Calculated properties

Compound, Space group, Case, Functional, Remark, Minimum Al–N distance at maximum stress among atoms that are neighbors in the unstrained crystal [angstrom], d_max(Al–N) at peak stress over pairs that are neighbors at zero strain [angstrom], Minimum Al–S distance at maximum stress among atoms that are neighbors in the unstrained crystal [angstrom], d_max(Al–S) at peak stress over pairs that are neighbors at zero strain [angstrom]
AlN (aluminum nitride), "P63mc, #186", "ordered alloy with S substituting for 1 of 8 N atoms, wurtzite, charge-neutral Al8N7S supercell, space group P3m1, uniaxial tension along [0001], other stress components relaxed", r2SCAN, "run without spin, though a magnetic state lies lower at the highest stress", 1.88, 2.40, 2.27, 2.56